First-principles data

formula  symmetry  theory  volume [Å3/atom]
V4Mo3Ru  P4/mmm  PBEsol  13.8